Simulation summary

PBE+D3(BJ) gives Zr substituting for Bi (site 1 of 3) in Bi₃SbTe₆ (#8) (1/9 substitution) a lattice parameter a of 7.518 Å, a unit-cell edge length b of 4.382 Å, a c-axis lattice parameter of 20.07 Å, a mean distance between the dopant and its 6 nearest neighbours of 2.938 Å and a ΔV_atom/V_atom of -1.010 %. GGA-PBE gives a film with its surfaces parallel to the (0001) planes of Si₃N₄ (thickness ≈ 7 Å, Sb substituted for the outermost N) an electron affinity of 3.67 eV. PBE+D3(BJ) predicts that a two-dimensional crystal of HfSnS₂Se₂ (#6) (1L) has a mean nearest-neighbor separation of 2.582 Å, a thickness t measured between outermost atomic centres of 3.117 Å, a lattice parameter a of 3.664 Å and a unit-cell edge length b of 6.547 Å. r2SCAN meta-GGA gives Al substituting for Si (3-fold site) in WRuSi (#157) (1/9 substitution) an energy of substitution of 0.95 eV. DFT-LDA predicts that Na2Ag2SeS (P4mm) has an ω_max(Γ) of the simulation cell of 226.2 cm^-1. BLYP gives neutral H at an interstitial site in SnSi₃Ge₄ (#38) (vs. pure elements, 32 atoms/cell) (remark: doubtful: it includes the strain energy of another functional's geometry) a formation enthalpy of 1.32 eV. rVV10 gives NbMoS₄ (#187) (biaxially strained by +3% in the (0001) plane) a lattice parameter a of 3.323 Å and a c-axis lattice parameter of 12.27 Å. GGA-PBE predicts that TaCo₂ (#227) has a DOS within ~0.4 eV of EF of 1.385 states/eV per atom, a spin polarisation near the Fermi level of -12.57 % and a maximum local spin moment of 0.339 Bohr magnetons. GGA-PBEsol predicts that Cl substituting for Te in Cd3ZnSe3Te (P3m1) (1 in 4) has an energy of substitution of 0.41 eV. PET-MAD-S 1.6+D3(BJ) (machine-learned potential) gives B2SbP (P-4m2) a ΔE_mix vs. F4̄3m BP and F4̄3m BSb of 144.4 meV per atom. GGA-PBEsol predicts that LaCoO₃ (#167) (remark: doubtful) has a DOS within ~0.2 eV of EF of 0.473 states/eV per atom. DFT-LDA gives MnNiAl (#194) a magnetic moment per atom of 1.04 Bohr magnetons per atom.